[DFT (r2SCAN)] rhombohedral SrCa2Ag2Ge2 (R-3m, rhombohedral): bulk resistivity times mean free path along the axis where the product is largest = 152 ×10⁻¹⁶ Ω m²
[DFT (r2SCAN)] Ba3Zn2Al4 (C2/m): bulk resistivity times mean free path along the axis where the product is largest = 58.8 ×10⁻¹⁶ Ω m²
[DFT (r2SCAN)] orthorhombic Nb2VW3Mo6 (Immm, orthorhombic): bulk resistivity times mean free path along the axis where the product is largest = 10.5 ×10⁻¹⁶ Ω m²
[DFT (r2SCAN)] orthorhombic HfNb3 (Cmcm, orthorhombic): bulk resistivity times mean free path along the axis where the product is largest = 8.55 ×10⁻¹⁶ Ω m²
[r²SCAN+rVV10] orthorhombic FeNbTe2 (Pmna, orthorhombic): bulk resistivity times mean free path along the axis where the product is largest = 89.1 ×10⁻¹⁶ Ω m², charge-current spin polarization P_j = -9 %
[DFT (r2SCAN)] monoclinic Bi7Cu4S12 (C2/m, monoclinic): bulk resistivity times mean free path along the axis where the product is largest = 408 ×10⁻¹⁶ Ω m²
[DFT (r2SCAN)] trigonal Ba2PdSn6 (P-3m1, trigonal): bulk resistivity times mean free path along the axis where the product is largest = 34.2 ×10⁻¹⁶ Ω m²
[DFT (r2SCAN)] tetragonal NbPd6Ga (P4/mmm, tetragonal): bulk resistivity times mean free path along the axis where the product is largest = 39.9 ×10⁻¹⁶ Ω m²
[DFT (r2SCAN)] orthorhombic Y2Rh5Sb3 (Cmc2_1, orthorhombic): bulk resistivity times mean free path along the axis where the product is largest = 96.2 ×10⁻¹⁶ Ω m²
[DFT (r2SCAN)] YMg4 (I4/m): bulk resistivity times mean free path along the axis where the product is largest = 19.0 ×10⁻¹⁶ Ω m²
[DFT (r2SCAN)] CaIrPdGa2 (P4/nmm): bulk resistivity times mean free path along the axis where the product is largest = 19.5 ×10⁻¹⁶ Ω m²
[DFT (r2SCAN)] tetragonal VPd4Pt4 (I4/mmm, tetragonal): bulk resistivity times mean free path along the axis where the product is largest = 8.80 ×10⁻¹⁶ Ω m²
[DFT (r2SCAN)] tetragonal YRh2Al2 (P4/nmm, tetragonal): bulk resistivity times mean free path along the axis where the product is largest = 22.2 ×10⁻¹⁶ Ω m²
[DFT (r2SCAN)] NaCe4N5 (C2/m): bulk resistivity times mean free path along the axis where the product is largest = 209 ×10⁻¹⁶ Ω m², charge-current spin polarization P_j = 21 %
[DFT (r2SCAN)] hexagonal Y2Ru3Si (P6_3/mmc, hexagonal): bulk resistivity times mean free path along the axis where the product is largest = 19.8 ×10⁻¹⁶ Ω m², charge-current spin polarization P_j = -27 %
[DFT (r2SCAN)] orthorhombic Sr5Ca (Amm2, orthorhombic): bulk resistivity times mean free path along the axis where the product is largest = 184 ×10⁻¹⁶ Ω m²
[DFT (r2SCAN)] monoclinic Sr3NiIn3 (C2/m, monoclinic): bulk resistivity times mean free path along the axis where the product is largest = 77.3 ×10⁻¹⁶ Ω m²
[DFT (r2SCAN)] orthorhombic ordered Ba0.5Sr0.5In0.5Ga0.5 (Amm2, orthorhombic): bulk resistivity times mean free path along the axis where the product is largest = 133 ×10⁻¹⁶ Ω m²
[r²SCAN+rVV10] tetragonal AgPb2Cl6 (P4_2/mnm, tetragonal): bulk resistivity times mean free path along the axis where the product is largest = 349 ×10⁻¹⁶ Ω m²
[DFT (r2SCAN)] orthorhombic Ba3Au2Al9 (Immm, orthorhombic): bulk resistivity times mean free path along the axis where the product is largest = 42.3 ×10⁻¹⁶ Ω m²
[r²SCAN+rVV10] rhombohedral Ba3Y3ScSe8 (R-3m, rhombohedral): bulk resistivity times mean free path along the axis where the product is largest = 34.3 ×10⁻¹⁶ Ω m²
[DFT (r2SCAN)] orthorhombic SrCa2Ir (Cmcm, orthorhombic): bulk resistivity times mean free path along the axis where the product is largest = 29.4 ×10⁻¹⁶ Ω m²
[DFT (r2SCAN)] orthorhombic Sr4Pd3Si (Pmm2, orthorhombic): bulk resistivity times mean free path along the axis where the product is largest = 90.9 ×10⁻¹⁶ Ω m²
[r²SCAN+rVV10] rhombohedral Mn3PtTe8 (R-3m, rhombohedral): bulk resistivity times mean free path along the axis where the product is largest = 31.6 ×10⁻¹⁶ Ω m², charge-current spin polarization P_j = 56 %
[DFT (r2SCAN)] WCrNi14 (P4/mmm): bulk resistivity times mean free path along the axis where the product is largest = 18.2 ×10⁻¹⁶ Ω m², charge-current spin polarization P_j = 2 %
[DFT (r2SCAN)] rhombohedral Ca2Pd3Al (R-3m, rhombohedral): bulk resistivity times mean free path along the axis where the product is largest = 19.7 ×10⁻¹⁶ Ω m²
[DFT (r2SCAN)] orthorhombic BaCa6Mg6 (Immm, orthorhombic): bulk resistivity times mean free path along the axis where the product is largest = 21.7 ×10⁻¹⁶ Ω m²
[DFT (r2SCAN)] monoclinic Ir3Te4Se2 (C2/m, monoclinic): bulk resistivity times mean free path along the axis where the product is largest = 58.0 ×10⁻¹⁶ Ω m²
[DFT (r2SCAN)] tetragonal SrCu6Sb2 (P4/mmm, tetragonal): bulk resistivity times mean free path along the axis where the product is largest = 23.9 ×10⁻¹⁶ Ω m²
[DFT (r2SCAN)] Sr2PtRuO6 (C2/m): bulk resistivity times mean free path along the axis where the product is largest = 129 ×10⁻¹⁶ Ω m²
[DFT (r2SCAN)] orthorhombic CaMg5Ag2 (Immm, orthorhombic): bulk resistivity times mean free path along the axis where the product is largest = 13.0 ×10⁻¹⁶ Ω m²
[DFT (r2SCAN)] orthorhombic VNiPd (Imm2, orthorhombic): bulk resistivity times mean free path along the axis where the product is largest = 23.6 ×10⁻¹⁶ Ω m²